Simulation summary

Within DFT-PBEsol, the Y3AgAl3Ge2(10-10) surface in P-62m (6.0 Å film) is found to have a density of states within about 0.2 eV of the Fermi level of 0.306 states/eV per atom.

The (11-20) surface of Sc3S2 in R-3m (5.3 Å film) was studied in hybrid DFT (HSE06), where its calculated band gap equals 0.00 eV.

wurtsalt ZnZrN2 in P3m1 was studied in hybrid DFT (HSE06), where its energy of formation equals -1.02 eV per atom.

Within DFT-PBEsol, Fe substituting for Ir (site 1 of 2) in SrIr2P2 in P32 (1 in 18) is found to have a substitution energy of 0.55 eV.

Co substituting for Ti in rock-salt TiC in Fm-3m (1 in 16) was studied in optPBE-vdW (remark: doubtful: it includes the strain energy of another functional's geometry), where its substitution energy equals 4.13 eV.

Zn substituting for Ga in LaRu2Ga3 in P6/mmm (1 in 18) was studied in hybrid DFT (HSE06), where its density of states within about 0.4 eV of the Fermi level equals 0.583 states/eV per atom.

Within DFT (r2SCAN), neutral interstitial barium (Ba_{i}) in BaAu2O2 in I41/amd (30-atom cell, from the pure elements) (remark: doubtful: two programs disagree under PBEsol) is found to have a defect formation energy of -0.07 eV.

The (100) surface of Rb2NiCl5 in I4mm (17.6 Å film) was studied in DFT (r2SCAN), where its net moment equals 0.12 μB per atom.

B1 InN was studied in vdW-DF3-opt2, where its density of states within about 0.4 eV of the Fermi level equals 0.184 states/eV per atom, its shear modulus (Hill average) equals 100.7 GPa, its Young's modulus (Hill average) equals 251.6 GPa, its elastic constant C11 equals 270.6 GPa, its elastic constant C12 equals 116.0 GPa and its elastic constant C44 equals 120.1 GPa.

Within DFT-PBEsol, a carbon atom occupying a nitrogen lattice site (C_{N}) (site 2 of 2) in Sc4ZnN3 in P63/mmc (16.7% C) is found to have a density of states within about 0.4 eV of the Fermi level of 0.439 states/eV per atom.

Ni6ZnGa8 in R-3 was studied in N12, where its density of states within about 0.4 eV of the Fermi level equals 0.336 states/eV per atom.

Within DFT (r2SCAN), the Pb4Se3Te(100) surface in Imm2 (15.5 Å film) is found to have an electron affinity of 3.76 eV.

Within HSE06+D3(BJ), Bi2CN17 in P1 (middle pair) is found to have a calculated widest gap near the Fermi level of 1.863 eV, a calculated gap between filled and empty levels of 1.863 eV, a net spin moment of the cell of 2 μB and a largest spin moment on one atom of 0.389 μB.

Within GFN1-xTB (tight binding), W3Mo2S7Se3 in Cm is found to have a calculated widest gap near the Fermi level of 1.436 eV and a calculated gap between filled and empty levels of 1.436 eV.

A neutral Pd vacancy (next to 11 Pd and 1 Si) in Pd5Si in Cmcm (36-atom cell, Si-rich) was studied in DFT (r2SCAN), where its defect formation energy equals 0.51 eV.

The (001) surface of BiAlO3 in Pcca (9.8 Å film) was studied in DFT (r2SCAN), where its surface energy equals 1.69 J/m².

Within DFT (r2SCAN), the Ru4FeGa5(110) surface in P4/mmm (4.2 Å film) is found to have a density of states within about 0.2 eV of the Fermi level of 0.669 states/eV per atom and a largest spin moment on one atom of 3.069 μB.

Within r2SCAN+rVV10, the (10-10) surface of MgPb2S2Se in P-3m1 (14.0 Å film) is found to have a surface energy of 0.58 J/m².

Within SevenNet-0 (machine-learned potential), the TaNb2W2Mo(010) surface in Amm2 (9.0 Å film) is found to have a surface energy of 2.69 J/m².

Mn6SiGeC2 in I-42m was studied in MACE-MPA-0 (machine-learned potential), where its bulk modulus equals 160 GPa.

the Ca3Mg4Sc(110) surface in P4/mmm (10.7 Å film) was studied in r2SCAN+D3(BJ), where its calculated band gap equals 0.00 eV.

Within BEEF-vdW, a zirconium atom occupying an yttrium lattice site (Zr_{Y}) in Y2Pd9Te in P4/mmm (1 in 4) (remark: doubtful: it includes the strain energy of another functional's geometry) is found to have a substitution energy of 0.28 eV.

Within PET-OMAD-S+D3(BJ) (machine-learned potential), AlPSe3 in R3 is found to have an energy of formation of -0.37 eV per atom.

A neutral vacant chlorine site (Va_{Cl}) (next to 1 Mg and 2 Mn) in a sheet of Mg2MnCl6 (27-atom cell) was studied in DFT-PBEsol, where its net spin moment of the cell equals 14 μB and its largest spin moment on one atom equals 4.441 μB.